First-principles data

BaCdH2O2F2 in Pm
functional: r2SCAN
min. optical phonon freq. at Γ (imag. as negative): 52.61 cm⁻¹
ε_∞ (isotropic average): 2.625
orientationally averaged refractive index in the long-wavelength limit: 1.620

CoPt2Pd2 in I4mm, in the CoPt2Ni2 lattice
functional: r2SCAN
remark: doubtful
min. optical phonon freq. at Γ (imag. as negative): 100.1 cm⁻¹

CsBrF2 in P63/mmc
functional: BLYP
remark: doubtful: it relaxed to a cell whose proportions differ from the given one's by over 8%
c13: 10.24 GPa
c33: 17.94 GPa
c44: 0.61 GPa
ν_VRH: 0.434
longitudinal wave velocity of the polycrystalline aggregate: 2.181 km/s
polycrystalline transverse sound velocity: 0.743 km/s

MgCd3S2Se2 in R3m
functional: HSE06
theoretical minimum direct band gap: 1.897 eV

LiFeCl4 in I-4
functional: PBEsol
B_0: 4 GPa

Ta2Nb2Fe in I4/mmm
functional: HISS
magnetization M: 0.2 μ_B/atom

Al2Se5 in I4/m, biaxial ε_∥ = -0.5%, (001) plane
functional: PBEsol
remark: without LO-TO splitting
ω_max(Γ): 399 cm⁻¹

Nb2PtAu in I4/mmm
functional: r2SCAN
near-Fermi-level density of states (DOS, window half-width ≈ 0.2 eV): 0.618 states/eV per atom
mean Fermi speed: 5.788 10⁵ m/s
Drude ħω_p (rms average over x, y and z): 6.127 eV
bare in-plane plasma frequency ω_p,ab: 6.290 eV
ħω_p,c: 5.785 eV
bulk resistivity × MFP, directional mean: 8.966 10⁻¹⁶ Ω m²